DFT results

Al1 Ga5 Ta2 [P2_1] was studied in DFT-r2SCAN, where its G-modulus equals 100 GPa and its modulus of elasticity in tension equals 243 GPa.